Simulation summary

Calculations on In2Ga2STe5 in Cm, no. 8 with PET-OMat-S (machine-learned potential) yield a lowest zone-center optical phonon frequency (negative if imaginary) of 23.97 1/cm. With GGA-PBEsol, we obtain for Mn2CoNi in I-4m2, no. 119 (remark: doubtful) a lowest zone-center optical phonon frequency (negative if imaginary) of 206.7 1/cm. With SevenNet-l3i5 (machine-learned potential), we obtain for IrInO4 in P2/c, no. 13 a lowest zone-center optical phonon frequency (negative if imaginary) of 107.7 1/cm. With GGA-PBEsol, we obtain for Ru2Co3 in C2/m a lowest zone-center optical phonon frequency (negative if imaginary) of 150.2 1/cm. Calculations on KCN6O2 in P-1, no. 2 with GGA-PBEsol yield a lowest zone-center optical phonon frequency (negative if imaginary) of 54.17 1/cm. Calculations on IrRhNi2 in I-4m2 with GGA-PBEsol yield a lowest zone-center optical phonon frequency (negative if imaginary) of 169.3 1/cm. Calculations on Mg2RuSn in P6_3/mmc, no. 194 with GGA-PBEsol yield a lowest zone-center optical phonon frequency (negative if imaginary) of 69.09 1/cm. Calculations on MoRhPt in I4mm, no. 107 with MACE-MPA-0 (machine-learned potential) yield a lowest zone-center optical phonon frequency (negative if imaginary) of 106.5 1/cm. Calculations on HfNb2Ge in Cmcm, no. 63 with PET-OMat-S (machine-learned potential) yield a lowest zone-center optical phonon frequency (negative if imaginary) of 63.13 1/cm. Calculations on YZnNiGe2 in I-4m2, no. 119 with SevenNet-l3i5 (machine-learned potential) yield a lowest zone-center optical phonon frequency (negative if imaginary) of -32.55 1/cm. Calculations on MoPtNi2 in I-4m2 with EAM (force field) yield a lowest zone-center optical phonon frequency (negative if imaginary) of 132.7 1/cm. With MACE-MPA-0 (machine-learned potential), we obtain for CoNi4 in C2/m a lowest zone-center optical phonon frequency (negative if imaginary) of 153.2 1/cm. Calculations on Gd3CuO6 in P-1, no. 2 with r2SCAN meta-GGA yield a lowest zone-center optical phonon frequency (negative if imaginary) of 73.04 1/cm. With GGA-PBEsol, we obtain for Zr2TaGe6 in C222, no. 21 a lowest zone-center optical phonon frequency (negative if imaginary) of 87.37 1/cm. With rVV10, we obtain for Zr2NbSe6 in C2/m a lowest zone-center optical phonon frequency (negative if imaginary) of 53.20 1/cm. With MACE-MPA-0 (machine-learned potential), we obtain for La3AgO6 in P2/m a lowest zone-center optical phonon frequency (negative if imaginary) of 29.30 1/cm. Calculations on LiScI4 in C2/m with PET-MAD-S 1.6+D3(BJ) (machine-learned potential) yield a lowest zone-center optical phonon frequency (negative if imaginary) of 54.44 1/cm. With GGA-PBEsol, we obtain for LaPtAuGa2 in P4/nmm, no. 129 a lowest zone-center optical phonon frequency (negative if imaginary) of 47.42 1/cm. With PET-MAD-S 1.6+D3(BJ) (machine-learned potential), we obtain for In5GaTeSe5 in Cm, no. 8 a lowest zone-center optical phonon frequency (negative if imaginary) of 37.34 1/cm. Calculations on YZrCo2 in P4/mmm with PET-OMat-S (machine-learned potential) yield a lowest zone-center optical phonon frequency (negative if imaginary) of 87.23 1/cm. Calculations on BaFeN3 in C2/m with GGA-PBEsol yield a lowest zone-center optical phonon frequency (negative if imaginary) of 68.95 1/cm. Calculations on Fe3Co in P4/nmm with GGA-PBEsol yield a lowest zone-center optical phonon frequency (negative if imaginary) of 114.7 1/cm. With SevenNet-0 (machine-learned potential), we obtain for LaAgCuGe2 in I-4m2, no. 119 a lowest zone-center optical phonon frequency (negative if imaginary) of 35.59 1/cm. With MACE-MPA-0 (machine-learned potential), we obtain for Y2ScTe2 in P4/mbm, no. 127 a lowest zone-center optical phonon frequency (negative if imaginary) of 48.53 1/cm.